Calculated properties

Task: estimate the PBEsol on r²SCAN+rVV10 geometries result for an orthorhombic (Pca2_1) Hf0.5Zr0.5O2(001) ferroelectric capacitor with Mo(110) electrodes at zero bias (8 cation planes thick, ordered alloy, bcc Mo strained to fit the film, abrupt single-domain model, polarization counted from cubic fluorite, with 1/6 O removed for each outermost cation at its top interface, polarized toward the top interface) (remark: not checked against measurements).
Answer: change in electron barrier height at the top interface relative to the stoichiometric interface 0.09 eV